DFT results

With PBE, we obtain for the (110) surface of CsKSnCl6 (space group No. 216) (14.9 Å film) a surface formation energy of 0.06 J m⁻².
Calculations on a (11-20) film of In2GaAs3 (about 11 Å thick ({110} on the underlying cubic axes), with P for the outermost As) with HSE06@PBE yield a calculated VBM–CBM gap of 1.17 eV.
Calculations on BaSrNb2O6 (space group No. 225) with revPBE yield a density of electronic states g(E) within roughly 0.4 eV on either side of the Fermi level of 0.256 states/eV per atom.
Calculations on the (111) surface of L12 TiPd3 (space group Pm-3m) (6.7 Å film) with PBEsol yield a surface formation energy of 1.95 J m⁻².
Calculations on a neutral H interstitial in Ba4Ti2PtO10 (space group Cmce) (34-atom cell) with PBEsol yield a greatest distance moved by any host atom of 0.480 Å.
With PBE+D3(BJ), we obtain for a sheet of InS (space group No. 187) (2 layers) an energy of cleavage of 0.30 J m⁻².
With revTPSS, we obtain for a sheet of Bi2Te3 a VBM depth below vacuum of 5.45 eV.
Calculations on chlorine substituting for oxygen (next to 1 Cd and 3 Sn) in CdSn2O3 (space group No. 12) (1 in 18) with r2SCAN+D3(BJ) yield a calculated maximum gap around the Fermi energy of 1.100 eV and a calculated HOMO-LUMO gap of 0.000 eV.
With rVV10, we obtain for a neutral tungsten-on-tellurium antisite (site 4 of 4) in W3MoSe4Te4 (space group No. 6) (24-atom cell, from the pure elements) a formation enthalpy of 3.86 eV.
With PBE, we obtain for GaAlAsSb (space group No. 160) a formation energy of -0.27 eV/atom.
With PBE, we obtain for the (100) surface of PtNiAlAs (space group No. 31) (7.4 Å film) a mean nearest-neighbor separation of 2.388 Å, a slab thickness d between the centres of the outermost atoms of 6.055 Å and a shortest interatomic distance d_min of 2.336 Å.
With PET-OMAD-S (machine-learned potential), we obtain for KNa3 (space group No. 225) an atomic volume of 43.7 Å³ per atom.
With PBE0@PBE, we obtain for a neutral aluminum-on-gallium antisite (site 1 of 5) in Ga5AlN6 (space group No. 8) (24-atom cell) a calculated maximum gap around the Fermi energy of 4.184 eV and a calculated HOMO-LUMO gap of 4.184 eV.
Calculations on carbon substituting for nitrogen (next to 4 Ga) in InGaN2 (space group No. 156) (under +2.4% of biaxial strain in the (0001) plane (on the ordered crystal's own axes), 25% C) with PBEsol yield a lattice parameter a of 3.435 Å, a c-axis lattice parameter of 11.05 Å, a mean dopant–neighbour distance over the 4 closest atoms of 2.062 Å and a relative change in volume per atom of 1.952 %.
With r2SCAN+rVV10, we obtain for gallium substituting for lead in PbSi3C4 (space group No. 156) (1 in 4) (remark: doubtful) a ΔE_sub of -3.41 eV.
With LAK, we obtain for the (110) surface of Pb3S2Se (space group No. 139) (9.0 Å film) a VBM depth below vacuum of 4.49 eV.